Computed values

CaBe₂(BO₃)₂ (space group P-1) by r²SCAN => E_form -2.91 eV/atom
cubic Na₃SbSe₄ by r2SCAN+rVV10 => E_form -0.88 eV/atom
hafnium gold nitride (Hf₃AuN) (space group Pm-3m) by r²SCAN => E_form -1.01 eV/atom
stannite CuZn2GaSe4 (space group I-42m) by HSE06 => E_form -0.75 eV/atom
GeAs (space group R3m) by optB86b-vdW => E_form -0.01 eV/atom
Ti₂InC MAX phase by r²SCAN => E_form -0.78 eV/atom
2H-NbS₂ (space group P6₃/mmc) by rev-vdW-DF2 => E_form -1.14 eV/atom [expt.: NbS2 (phase not stated): formation enthalpy = -356 kJ/mol (298.15 K)]
calcium magnesium gallium nitride (Ca₂MgGaN₃) (space group Cm) by r²SCAN => E_form -0.93 eV/atom
Nb₅Au₂Cd intermetallic (space group P4/mmm) by r²SCAN => E_form -0.10 eV/atom
CaMg₄Pd intermetallic (space group Cmcm) by PBEsol => E_form -0.32 eV/atom
Lu₂Cd₃Sn₃ intermetallic (space group R-3m) by LDA => E_form -0.37 eV/atom
PbSiTe₃ (space group Cmc2₁) by r2SCAN+rVV10 => E_form -0.14 eV/atom